DFT (r2SCAN) gives HfZrSiPd (space group #6) (on the lattice of HfZrSiGe) a DOS within ~0.2 eV of EF of 0.704 states/eV per atom.